First-principles data

Crystal, Symmetry, Functional, Mean atomic volume [Å3/atom]
Mo3Se4Te2, Cm, rVV10, 23